Computed values

r2SCAN + a Boltzmann size-effect model run on B2 MgAu (Pm-3m), (001) top surface, current along [100], single crystal with fully diffuse surfaces (remark: not checked against measurements; its bulk resistivity comes from a calculation that missed its lab check) finished: resistivity of a 5 nm wide square wire at 295 K = 19.5 uOhm cm, resistivity of a 10 nm wide square wire at 295 K = 12.9 uOhm cm, resistivity of a 20 nm wide square wire at 295 K = 9.40 uOhm cm
r2SCAN + a Boltzmann size-effect model run on C49-TiSi₂, single-crystalline, (001) top surface, in-plane current with I ⟂ [100], specularity parameter p = 0 at all surfaces (remark: not checked against measurements; its bulk resistivity comes from a calculation that missed its lab check) finished: resistivity of a 5 nm wide square wire at 295 K = 136 uOhm cm, resistivity of a 10 nm wide square wire at 295 K = 86.5 uOhm cm, resistivity of a 20 nm wide square wire at 295 K = 61.2 uOhm cm
r2SCAN + a Boltzmann size-effect model run on hexagonal close-packed Mg, single-crystalline, (112̄0) top surface, in-plane current with I ⟂ [0001], specularity parameter p = 0 at all surfaces (remark: not checked against measurements) finished: resistivity of a 5 nm wide square wire at 295 K = 25.4 uOhm cm, resistivity of a 10 nm wide square wire at 295 K = 14.9 uOhm cm, resistivity of a 20 nm wide square wire at 295 K = 9.48 uOhm cm
r2SCAN + a Boltzmann size-effect model run on magnesium nickel silicide Mg₂Ni₃Si (R3̄m), (101̄0)-oriented single crystal, current direction [1̄21̄0], completely diffuse boundary scattering at the surfaces (remark: not checked against measurements; its bulk resistivity comes from a calculation that missed its lab check) finished: resistivity of a 5 nm wide square wire at 295 K = 91.7 uOhm cm, resistivity of a 10 nm wide square wire at 295 K = 58.6 uOhm cm, resistivity of a 20 nm wide square wire at 295 K = 41.0 uOhm cm
r2SCAN + a Boltzmann size-effect model run on scandium ruthenium carbide ScRu₃C (Pm3̄m), single-crystalline, (111) top surface, in-plane current with I ⟂ [101̄], specularity parameter p = 0 at all surfaces (remark: not checked against measurements; its bulk resistivity comes from a calculation that missed its lab check) finished: resistivity of a 5 nm wide square wire at 295 K = 37.9 uOhm cm, resistivity of a 10 nm wide square wire at 295 K = 25.5 uOhm cm, resistivity of a 20 nm wide square wire at 295 K = 19.2 uOhm cm
r2SCAN + a Boltzmann size-effect model run on L12 ZrRh3 (Pm-3m), (110) top surface, current along [001], single crystal with fully diffuse surfaces (remark: not checked against measurements; its bulk resistivity comes from a calculation that missed its lab check) finished: resistivity of a 5 nm wide square wire at 295 K = 23.2 uOhm cm, resistivity of a 10 nm wide square wire at 295 K = 17.7 uOhm cm, resistivity of a 20 nm wide square wire at 295 K = 14.7 uOhm cm
r2SCAN + a Boltzmann size-effect model run on tetragonal Al₃Zr, (101)-oriented top face, current lying in the (101) plane and normal to [010], single-crystalline, specularity p = 0, D0_23 (Al3Zr-type) (remark: not checked against measurements; its bulk resistivity comes from a calculation that missed its lab check) finished: resistivity of a 5 nm wide square wire at 295 K = 90.2 uOhm cm, resistivity of a 10 nm wide square wire at 295 K = 52.7 uOhm cm, resistivity of a 20 nm wide square wire at 295 K = 33.6 uOhm cm
r2SCAN+SOC + a Boltzmann size-effect model run on MgIn₃ intermetallic (Pm3̄m), single-crystalline, specularity parameter p = 0, average over crystal orientations (remark: not checked against measurements; its bulk resistivity comes from a calculation that missed its lab check) finished: resistivity of a 5 nm wide square wire at 295 K = 27.5 uOhm cm, resistivity of a 10 nm wide square wire at 295 K = 17.8 uOhm cm, resistivity of a 20 nm wide square wire at 295 K = 12.8 uOhm cm, resistivity of a 50 nm wide square wire at 295 K = 9.96 uOhm cm
r2SCAN + a Boltzmann size-effect model run on Al₆Re intermetallic (Cmcm), (011)-oriented single crystal, current direction [100], completely diffuse boundary scattering at the surfaces (remark: not checked against measurements; its bulk resistivity comes from a calculation that missed its lab check) finished: resistivity of a 5 nm wide square wire at 295 K = 225 uOhm cm, resistivity of a 10 nm wide square wire at 295 K = 152 uOhm cm, resistivity of a 20 nm wide square wire at 295 K = 116 uOhm cm
PBEsol + a Boltzmann size-effect model run on W (Im-3m), averaged over orientations, single crystal with fully diffuse surfaces (remark: not checked against measurements) finished: resistivity of a 5 nm wide square wire at 295 K = 20.5 uOhm cm, resistivity of a 10 nm wide square wire at 295 K = 12.8 uOhm cm, resistivity of a 20 nm wide square wire at 295 K = 8.86 uOhm cm, resistivity of a 50 nm wide square wire at 295 K = 6.48 uOhm cm
r2SCAN + a Boltzmann size-effect model run on TiB (Pnma), (010) top surface, current along [001], single crystal with fully diffuse surfaces (remark: not checked against measurements; its bulk resistivity comes from a calculation that missed its lab check) finished: resistivity of a 5 nm wide square wire at 295 K = 56.8 uOhm cm, resistivity of a 10 nm wide square wire at 295 K = 38.6 uOhm cm, resistivity of a 20 nm wide square wire at 295 K = 29.8 uOhm cm
r2SCAN + a Boltzmann size-effect model run on NbPd₂ intermetallic (Immm), single-crystalline, (001) top surface, in-plane current with I ⟂ [100], specularity parameter p = 0 at all surfaces (remark: not checked against measurements; its bulk resistivity comes from a calculation that missed its lab check) finished: resistivity of a 5 nm wide square wire at 295 K = 27.6 uOhm cm, resistivity of a 10 nm wide square wire at 295 K = 19.0 uOhm cm, resistivity of a 20 nm wide square wire at 295 K = 14.7 uOhm cm
r2SCAN + a Boltzmann size-effect model run on Ca2MgPd2 (Immm), (011) top surface, current in that plane and perpendicular to [100], single crystal with fully diffuse surfaces (remark: not checked against measurements; its bulk resistivity comes from a calculation that missed its lab check) finished: resistivity of a 5 nm wide square wire at 295 K = 39.4 uOhm cm, resistivity of a 10 nm wide square wire at 295 K = 23.8 uOhm cm, resistivity of a 20 nm wide square wire at 295 K = 15.9 uOhm cm
r2SCAN + a Boltzmann size-effect model run on lutetium silicide LuSi (Cmcm), single-crystalline, (100) top surface, in-plane current with I ⟂ [001], specularity parameter p = 0 at all surfaces (remark: not checked against measurements; its bulk resistivity comes from a calculation that missed its lab check) finished: resistivity of a 5 nm wide square wire at 295 K = 115 uOhm cm, resistivity of a 10 nm wide square wire at 295 K = 70.9 uOhm cm, resistivity of a 20 nm wide square wire at 295 K = 49.4 uOhm cm
r2SCAN + a Boltzmann size-effect model run on B11 TiCu, single-crystalline, (111) top surface, in-plane current with I ⟂ [11̄0], specularity parameter p = 0 at all surfaces (remark: not checked against measurements; its bulk resistivity comes from a calculation that missed its lab check) finished: resistivity of a 5 nm wide square wire at 295 K = 55.7 uOhm cm, resistivity of a 10 nm wide square wire at 295 K = 39.8 uOhm cm, resistivity of a 20 nm wide square wire at 295 K = 31.9 uOhm cm
r2SCAN + a Boltzmann size-effect model run on Li₂AgSn intermetallic (F4̄3m), (001)-oriented single crystal, current direction [110], completely diffuse boundary scattering at the surfaces (remark: not checked against measurements; its bulk resistivity comes from a calculation that missed its lab check) finished: resistivity of a 5 nm wide square wire at 295 K = 33.8 uOhm cm, resistivity of a 10 nm wide square wire at 295 K = 21.1 uOhm cm, resistivity of a 20 nm wide square wire at 295 K = 14.7 uOhm cm
RPBE + a Boltzmann size-effect model run on lutetium iridium boride LuIr₃B₂ (P6/mmm), (0001)-oriented single crystal, current direction [112̄0], completely diffuse boundary scattering at the surfaces (remark: not checked against measurements; its bulk resistivity comes from a calculation that missed its lab check; the phonons aren't converged; the lattice has imaginary phonons at 295 K in one or more functionals) finished: resistivity of a 5 nm wide square wire at 295 K = 180 uOhm cm, resistivity of a 10 nm wide square wire at 295 K = 146 uOhm cm, resistivity of a 20 nm wide square wire at 295 K = 130 uOhm cm
r2SCAN + a Boltzmann size-effect model run on L12 VRh₃, (001)-oriented single crystal, current direction [100], completely diffuse boundary scattering at the surfaces (remark: not checked against measurements; its bulk resistivity comes from a calculation that missed its lab check) finished: resistivity of a 5 nm wide square wire at 295 K = 31.1 uOhm cm, resistivity of a 10 nm wide square wire at 295 K = 20.5 uOhm cm, resistivity of a 20 nm wide square wire at 295 K = 15.2 uOhm cm
r2SCAN + a Boltzmann size-effect model run on C54 TiGe₂, upper face (011), I parallel to the (011) plane and ⊥ [100], single grain, diffuse surfaces (p = 0), lattice axes ordered a < b < c (remark: not checked against measurements; its bulk resistivity comes from a calculation that missed its lab check) finished: resistivity of a 5 nm wide square wire at 295 K = 52.5 uOhm cm, resistivity of a 10 nm wide square wire at 295 K = 32.9 uOhm cm, resistivity of a 20 nm wide square wire at 295 K = 23.1 uOhm cm
r2SCAN + a Boltzmann size-effect model run on Os (P63/mmc), (10-11) top surface, current along [-12-10], single crystal with fully diffuse surfaces (remark: not checked against measurements) finished: resistivity of a 5 nm wide square wire at 295 K = 17.5 uOhm cm, resistivity of a 10 nm wide square wire at 295 K = 13.2 uOhm cm, resistivity of a 20 nm wide square wire at 295 K = 10.8 uOhm cm
r2SCAN + a Boltzmann size-effect model run on B2 RuAl (Pm-3m), (110) top surface, current along [001], single crystal with fully diffuse surfaces (remark: not checked against measurements; its bulk resistivity comes from a calculation that missed its lab check) finished: resistivity of a 5 nm wide square wire at 295 K = 14.4 uOhm cm, resistivity of a 10 nm wide square wire at 295 K = 10.5 uOhm cm, resistivity of a 20 nm wide square wire at 295 K = 8.54 uOhm cm
r2SCAN + a Boltzmann size-effect model run on B2 OsAl, (111)-oriented single crystal, current direction [101̄], completely diffuse boundary scattering at the surfaces (remark: not checked against measurements; its bulk resistivity comes from a calculation that missed its lab check) finished: resistivity of a 5 nm wide square wire at 295 K = 17.7 uOhm cm, resistivity of a 10 nm wide square wire at 295 K = 12.1 uOhm cm, resistivity of a 20 nm wide square wire at 295 K = 9.19 uOhm cm
r2SCAN + a Boltzmann size-effect model run on lanthanum osmium silicide LaOs₂Si₂ (I4/mmm), (111)-oriented single crystal, current direction [11̄0], completely diffuse boundary scattering at the surfaces (remark: not checked against measurements; its bulk resistivity comes from a calculation that missed its lab check) finished: resistivity of a 5 nm wide square wire at 295 K = 69.4 uOhm cm, resistivity of a 10 nm wide square wire at 295 K = 48.3 uOhm cm, resistivity of a 20 nm wide square wire at 295 K = 37.3 uOhm cm
r2SCAN + a Boltzmann size-effect model run on V2AlC MAX phase (P63/mmc), (10-11) top surface, current in that plane and perpendicular to [-12-10], single crystal with fully diffuse surfaces (remark: not checked against measurements; its bulk resistivity comes from a calculation that missed its lab check) finished: resistivity of a 5 nm wide square wire at 295 K = 130 uOhm cm, resistivity of a 10 nm wide square wire at 295 K = 94.3 uOhm cm, resistivity of a 20 nm wide square wire at 295 K = 76.1 uOhm cm
r2SCAN + a Boltzmann size-effect model run on LiIrIn₂ intermetallic (Fm3̄m), single-crystalline, (110) top surface, in-plane current with I ⟂ [11̄0], specularity parameter p = 0 at all surfaces (remark: not checked against measurements; its bulk resistivity comes from a calculation that missed its lab check) finished: resistivity of a 5 nm wide square wire at 295 K = 30.1 uOhm cm, resistivity of a 10 nm wide square wire at 295 K = 19.6 uOhm cm, resistivity of a 20 nm wide square wire at 295 K = 14.2 uOhm cm
r2SCAN + a Boltzmann size-effect model run on half-Heusler NiZnSb, single-crystalline, specularity parameter p = 0, average over crystal orientations (remark: not checked against measurements; its bulk resistivity comes from a calculation that missed its lab check) finished: resistivity of a 5 nm wide square wire at 295 K = 27.0 uOhm cm, resistivity of a 10 nm wide square wire at 295 K = 17.3 uOhm cm, resistivity of a 20 nm wide square wire at 295 K = 12.3 uOhm cm, resistivity of a 50 nm wide square wire at 295 K = 9.41 uOhm cm
r2SCAN + a Boltzmann size-effect model run on L10 PtCd, (111)-oriented single crystal, current direction [11̄0], completely diffuse boundary scattering at the surfaces (remark: not checked against measurements; its bulk resistivity comes from a calculation that missed its lab check) finished: resistivity of a 5 nm wide square wire at 295 K = 30.6 uOhm cm, resistivity of a 10 nm wide square wire at 295 K = 17.6 uOhm cm, resistivity of a 20 nm wide square wire at 295 K = 11.0 uOhm cm
r2SCAN + a Boltzmann size-effect model run on ScNi intermetallic (Pm3̄m), single-crystalline, specularity parameter p = 0, average over crystal orientations (remark: not checked against measurements; its bulk resistivity comes from a calculation that missed its lab check) finished: resistivity of a 5 nm wide square wire at 295 K = 23.1 uOhm cm, resistivity of a 10 nm wide square wire at 295 K = 15.4 uOhm cm, resistivity of a 20 nm wide square wire at 295 K = 11.6 uOhm cm, resistivity of a 50 nm wide square wire at 295 K = 9.52 uOhm cm
RPBE + a Boltzmann size-effect model run on hcp Ca, single-crystalline, specularity parameter p = 0, average over crystal orientations (remark: not checked against measurements) finished: resistivity of a 5 nm wide square wire at 295 K = 47.5 uOhm cm, resistivity of a 10 nm wide square wire at 295 K = 28.2 uOhm cm, resistivity of a 20 nm wide square wire at 295 K = 18.2 uOhm cm, resistivity of a 50 nm wide square wire at 295 K = 11.9 uOhm cm
r2SCAN + a Boltzmann size-effect model run on alpha-MoSi2 (I4/mmm), (001) top surface, current in that plane and perpendicular to [100], single crystal with fully diffuse surfaces (remark: not checked against measurements; its bulk resistivity comes from a calculation that missed its lab check) finished: resistivity of a 5 nm wide square wire at 295 K = 105 uOhm cm, resistivity of a 10 nm wide square wire at 295 K = 64.3 uOhm cm, resistivity of a 20 nm wide square wire at 295 K = 42.1 uOhm cm
r2SCAN + a Boltzmann size-effect model run on hexagonal PtPb, (112̄0)-oriented single crystal, current direction [0001], completely diffuse boundary scattering at the surfaces (remark: not checked against measurements; its bulk resistivity comes from a calculation that missed its lab check) finished: resistivity of a 5 nm wide square wire at 295 K = 76.2 uOhm cm, resistivity of a 10 nm wide square wire at 295 K = 51.1 uOhm cm, resistivity of a 20 nm wide square wire at 295 K = 38.4 uOhm cm
r2SCAN + a Boltzmann size-effect model run on Cu₃Sn intermetallic (P6₃/mmc), single-crystalline, (112̄0) top surface, in-plane current with I ⟂ [0001], specularity parameter p = 0 at all surfaces (remark: not checked against measurements; its bulk resistivity comes from a calculation that missed its lab check) finished: resistivity of a 5 nm wide square wire at 295 K = 27.1 uOhm cm, resistivity of a 10 nm wide square wire at 295 K = 17.2 uOhm cm, resistivity of a 20 nm wide square wire at 295 K = 12.2 uOhm cm